Calculated properties

alpha-Al2O3, zirconium atom occupying an aluminum lattice site adjacent to a hafnium atom occupying an aluminum lattice site, lowest-energy configuration for each charge state by r2SCAN (remark: its two charges lie on unlike sites or axes; not checked against measurements) => transition level ε(0/-1) measured from the VBM 5.97 eV, linear pressure coefficient of ε(0/-1) − E_VBM 22 meV/GPa, pressure dependence of the (0/-1) level depth below E_C, d(E_C − E_T)/dP 28 meV/GPa
α-quartz GeO2 in P3121, Y on Ge's site, net spin 1 μB at charge 0 and 0 μB at charge -1 by DD-r2SCAN (remark: the same atoms are lower as another defect) => transition level ε(0/-1) measured from the VBM 3.15 eV, transition level ε(0/-1) measured down from the CBM 4.68 eV
diamond-cubic Ge, nitrogen substitutional adjacent to a carbon substitutional, lowest-energy configuration for each charge state by r2SCAN => transition level ε(-1/-2) measured from the VBM 0.27 eV, linear pressure coefficient of ε(-1/-2) − E_VBM 143 meV/GPa, pressure dependence of the (-1/-2) level depth below E_C, d(E_C − E_T)/dP -96 meV/GPa
trigonal Te in #152, titanium at an interstitial site by HSE06 (remark: an unsure finite-size correction; a lower state may be missing; spin-orbit coupling matters here, and is left out; less sure for a partly filled d or f shell; a charge may not be stable; this method missed its lab check) => transition level ε(+3/+2) measured from the VBM 0.00 eV, transition level ε(+3/+2) measured down from the CBM 0.61 eV, transition level ε(+2/+1) measured down from the CBM 0.34 eV
rutile SnO2 in #136, calcium atom occupying a tin lattice site, μ_tot(q = -1) = 1 μB, μ_tot(q = -2) = 0 μB by DD-r2SCAN => transition level ε(-1/-2) measured from the VBM 1.82 eV, transition level ε(-1/-2) measured down from the CBM 2.17 eV
hafnium zirconium oxide (HfZrO4) in #7, interstitial oxygen, μ_tot(q = +1) = 1 μB, μ_tot(q = 0) = 0 μB by DD-r2SCAN (remark: one charge is never the lowest (negative U)) => transition level ε(+1/0) measured from the VBM 1.13 eV, transition level ε(+1/0) measured down from the CBM 5.20 eV
tetragonal PbTiO3 in P4mm, Sc on Pb's site by DD-RSH-CAM (remark: less sure for a partly filled d or f shell; this method missed its lab check) => transition level ε(+1/0) measured from the VBM 3.00 eV, transition level ε(+1/0) measured down from the CBM 0.86 eV
an adatom of Ga on free-standing monolayer 2H-WS2 by rev-vdW-DF2 (remark: a shallow level, mostly set by the cell's size; depends on the cell's size; such values missed their lab check) => transition level ε(+1/0) measured from the VBM 1.38 eV, transition level ε(+1/0) measured down from the CBM 0.48 eV, absolute (+1/0) transition level (vacuum level = 0) -4.55 eV
zinc-blende ZnS in #216, scandium atom occupying a zinc lattice site, lowest-energy configuration for each charge state by r2SCAN (remark: not checked against measurements) => transition level ε(+1/0) measured from the VBM 2.63 eV, linear pressure coefficient of ε(+1/0) − E_VBM -10 meV/GPa, pressure dependence of the (+1/0) level depth below E_C, d(E_C − E_T)/dP 68 meV/GPa; vs lab value: ZnS (phase not stated): defect level below the conduction band 0.35 eV (for Sc, donor, Zn site)
yttrium aluminum nitride (YAl3N4) in #8, beryllium atom occupying an aluminum lattice site, ordered alloy, Wyckoff position 2a, coordinated by 4 N at an average distance of 1.92 Å by r2SCAN with HSE06 band edges (remark: the carriers may be the host's own; a charge may not be stable; the host's gap may be too narrow; this method missed its lab check) => transition level ε(+3/+2) measured from the VBM 0.32 eV, transition level ε(+3/+2) measured down from the CBM 3.39 eV
Al7BN8 in #8, tantalum at an interstitial site, atomically ordered alloy by HSE06 (remark: a lower state may be missing; spin-orbit coupling matters here, and is left out; less sure for a partly filled d or f shell; the host's gap may be too narrow; this method missed its lab check) => transition level ε(0/-1) measured from the VBM 3.02 eV, transition level ε(0/-1) measured down from the CBM 2.03 eV
baddeleyite-type HfO2, tungsten atom occupying a hafnium lattice site adjacent to a magnesium atom occupying a hafnium lattice site, lowest-energy configuration for each charge state by r2SCAN (remark: not checked against measurements) => transition level ε(-1/-2) measured from the VBM 3.31 eV, linear pressure coefficient of ε(-1/-2) − E_VBM 22 meV/GPa, pressure dependence of the (-1/-2) level depth below E_C, d(E_C − E_T)/dP -17 meV/GPa
scandium aluminum nitride (ScAl7N8) in #8, bromine atom occupying a nitrogen lattice site, ordered alloy, Wyckoff position 2a, coordinated by 4 Al at an average distance of 1.94 Å by HSE06 (remark: the host's gap may be too narrow) => transition level ε(+2/0) measured from the VBM 5.00 eV, transition level ε(+2/0) measured down from the CBM 0.34 eV
Si-I, nitrogen substitutional adjacent to a germanium substitutional, μ_tot(q = +1) = 0 μB, μ_tot(q = 0) = 1 μB by HISS (remark: this method missed its lab check) => transition level ε(+1/0) measured from the VBM 0.40 eV, transition level ε(+1/0) measured down from the CBM 1.03 eV
InAlP2 in P-4m2, Sr on Al's site by DD-RSH-CAM (remark: this method missed its lab check) => transition level ε(0/-1) measured from the VBM 0.46 eV, transition level ε(0/-1) measured down from the CBM 1.92 eV
α-quartz SiO2, copper at an interstitial site adjacent to a germanium atom occupying a silicon lattice site, lowest-energy configuration for each charge state by HSEsol (remark: not checked against measurements) => transition level ε(+2/+1) measured from the VBM 1.52 eV, linear pressure coefficient of ε(+2/+1) − E_VBM 60 meV/GPa, pressure dependence of the (+2/+1) level depth below E_C, d(E_C − E_T)/dP 44 meV/GPa
W_Mo–H_ad defect pair in a free-standing trigonal-prismatic (2H) MoTe2 monolayer by r2SCAN+rVV10 + SOC (remark: the same atoms are lower as another defect; such values missed their lab check) => transition level ε(+1/0) measured from the VBM 0.62 eV, transition level ε(+1/0) measured down from the CBM 0.42 eV, absolute (+1/0) transition level (vacuum level = 0) -4.32 eV, transition level ε(0/-1) measured from the VBM 1.06 eV, transition level ε(0/-1) measured down from the CBM -0.02 eV, absolute (0/-1) transition level (vacuum level = 0) -3.89 eV
zircon (ZrSiO4), erbium atom occupying a silicon lattice site by r2SCAN with HSE06 band edges + a polaron self-interaction correction (remark: the host's gap may be too narrow; the carriers probably lie mostly on the host's atoms; this method missed its lab check; 4f levels left out) => transition level ε(0/-1) measured from the VBM 1.90 eV, transition level ε(0/-1) measured down from the CBM 4.54 eV
gallium aluminum nitride (GaAl7N8) in #8, sodium atom occupying an aluminum lattice site, ordered alloy, Wyckoff position 2a, coordinated by 4 N at an average distance of 1.90 Å by HSE06 (remark: the host's gap may be too narrow) => transition level ε(+1/0) measured from the VBM 0.82 eV, transition level ε(+1/0) measured down from the CBM 4.41 eV, transition level ε(0/-1) measured from the VBM 1.29 eV, transition level ε(0/-1) measured down from the CBM 3.94 eV
3C-SiC in #216, copper atom occupying a silicon lattice site, μ_tot(q = -1) = 2 μB, μ_tot(q = -2) = 1 μB by HSE06 (remark: the spin is unsure) => transition level ε(-1/-2) measured from the VBM 1.93 eV, transition level ε(-1/-2) measured down from the CBM 0.29 eV
c-BAs, boron monovacancy adjacent to an arsenic-on-boron antisite, lowest-energy configuration for each charge state by HSE06 (remark: the spin is unsure; not checked against measurements) => transition level ε(+1/0) measured from the VBM 0.30 eV, linear pressure coefficient of ε(+1/0) − E_VBM -9 meV/GPa, pressure dependence of the (+1/0) level depth below E_C, d(E_C − E_T)/dP 3 meV/GPa
rhombohedral LaAlO3 in R-3c, Fe on Al's site, net spin 4 μB at charge +1 and 5 μB at charge 0 by HISS (remark: this method missed its lab check) => transition level ε(+1/0) measured from the VBM 1.10 eV, transition level ε(+1/0) measured down from the CBM 5.06 eV
rutile TiO2 in #136, molybdenum atom occupying a titanium lattice site, μ_tot(q = +1) = 1 μB, μ_tot(q = 0) = 2 μB by HISS (remark: depends on the cell's size; this method missed its lab check) => transition level ε(+1/0) measured from the VBM 2.83 eV, transition level ε(+1/0) measured down from the CBM 1.33 eV
substitutional Fe on the N site (Fe_N) in freestanding monolayer h-BN by rev-vdW-DF2 (remark: such values missed their lab check) => transition level ε(+1/0) measured from the VBM 0.60 eV, absolute (+1/0) transition level (vacuum level = 0) -5.37 eV, transition level ε(0/-1) measured from the VBM 3.86 eV, absolute (0/-1) transition level (vacuum level = 0) -2.11 eV